At the HSE06 level, the (010) face of monoclinic Ba2Mg2Ga (No. 15) (11.1 Å thick layer) (remark: doubtful: it includes the strain energy of another functional's geometry) shows a surface energy of 0.58 J/m^2.
According to LDA, neutral F at an interstitial site in rhombohedral Ca2AsI (No. 166) (28-atom supercell, referenced to the pure elements) (remark: doubtful: it includes the strain energy of another functional's geometry) has an E_f of -3.32 eV.
According to HSE06, the (11-20) face of hexagonal NbCrGaC (No. 186) (4.5 Å thick layer) has a work function Φ of 3.76 eV.
According to rev-vdW-DF2, Zn substituting for Mg in Mg2Pt9Ag (P4/mmm) (1 in 4) (remark: doubtful: it includes the strain energy of another functional's geometry) has a substitution energy of 1.13 eV.